compound  system  functional  remark  result
slab of Pca2_1 Hf0.5Zr0.5O2(111) in contact on both sides with the (111) surface of short-circuited rhodium electrodes  6 cation planes thick, ordered alloy, fcc Rh strained to fit the film, abrupt single-domain model, polarization counted from cubic fluorite, with 1/2 O removed and 1/2 F added for each outermost cation at its top interface, polarized away from the top interface  PBEsol with a finer k-mesh on r2SCAN+rVV10 geometries  not checked against measurements; includes any change in the interface's reconstruction  energy change from the stoichiometric interface (relative to O2 and F2 at 0 K, uncorrected) -0.30 eV per O replaced
a shorted capacitor of polar (Pca21) ZrO2 (111) between Ru(0001) electrodes  6 cation planes thick, hcp Ru strained to fit the film, abrupt single-domain model, polarization counted from cubic fluorite, with 1/2 O removed and 1/2 N added for each outermost cation at its top interface, polarized toward the top interface  PBEsol on r2SCAN+rVV10 geometries  not checked against measurements; includes any change in the interface's reconstruction  energy change from the stoichiometric interface (relative to O2 and N2 at 0 K, uncorrected) 1.71 eV per O replaced
polar Pca2_1 Hf0.5Zr0.5O2(001) slab between two RuAl(110) electrodes held at the same potential  8 cation planes thick, ordered alloy, CsCl-type RuAl strained to fit the film, abrupt single-domain model, polarization counted from cubic fluorite, with 1/2 O removed and 1/2 F added for each outermost cation at its top interface, polarized toward the top interface  spin-polarized r2SCAN+rVV10 on geometries relaxed without spin  not checked against measurements; includes any change in the interface's reconstruction  energy change from the stoichiometric interface (relative to O2 and F2 at 0 K, uncorrected) -0.25 eV per O replaced